Computed values

We ran PBE0-D3(BJ)//ωB97X-D3(BJ) on the gas-phase dissociative ionization e⁻ + NbCl5(NH3) → NbCl4(NH3) + Cl⁺ + 2 e⁻ (remark: not checked against measurements) and found that its thermochemical threshold Eth(0 K) is 15.94 eV.